DFT results

Calculations on a Ga atom (bonded to 4 O at 1.85 to 1.88 Å) in a-InGaO (In:Ga = 1:5) (defect-free, quenched sample 3) with r2SCAN with semicore states (remark: such values missed their lab check; a learned potential made the glass) yield a gallium-71 quadrupolar coupling C_Q of -10.9 MHz.
Calculations on a Ga atom (bonded to 5 O; 3.81 Å from the defect) at an O vacancy holding one H (charge +1; as H on metal; the missing O was bonded to 4 In; nearest metals In at 2.0 Å, In at 2.2 Å, In at 2.3 Å, In at 2.6 Å and In at 3.6 Å) in a-InGaO (In:Ga = 2:1) with LAK on r2SCAN geometries (remark: such values missed their lab check; a learned potential made the glass; the sign means little, as η is near 1) yield a gallium-71 quadrupolar coupling C_Q of -7.1 MHz.